{"formula": "SiCl4 adsorbate on the Si termination of Mo3Si(110) with an existing CO adlayer (3.0 CO nm⁻²)", "case": "1.35 nm² cell", "xc": "rev-vdW-DF2", "d_max(Cl-Si) within the adsorbate [angstrom]": 2.06}